Computed values

| compound | space group | theory | calculated energy gap [eV] |
|---|---|---|---|
| Ag2HfCl6 (silver hafnium chloride) | R-3 | HSE06+D3(BJ) | 4.53 |